HSEsol run on Cs2Bi2O5 (P1, no. 1), uniaxially strained by -1.5% along [100] finished: calculated lowest direct band-gap energy E_dir = 2.422 eV
LAK run on Be2SnGeP4 (I-4, no. 82) finished: calculated lowest direct band-gap energy E_dir = 1.798 eV